Computed values

compound  case  theory  calculated direct gap Eg,dir [eV]  lab value
InSbSeTe2  sheet  HSEsol  1.150  -
cubic tungstia  under biaxial strain of +0.8% in the (001) plane  HSE06@PBE  3.160  unstrained WO3 (P21/c): smallest direct gap 3.5 eV (direct optical gap, photoelectrochemical)
phenacite-type trigermanium tetranitride  +0.8% [0001] uniaxial strain  HSE06@PBE  3.276  -
cubic lanthanum aluminium oxide  under biaxial strain of +1% in the (001) plane  GW (G0W0@PBE)  4.775  unstrained LaAlO3 (perovskite, R-3c): band gap 5.6 eV